Compound, Space group, Method, Calculated least direct gap [eV]
CsPaO3, Pm-3m, DFT-HSE06, 4.95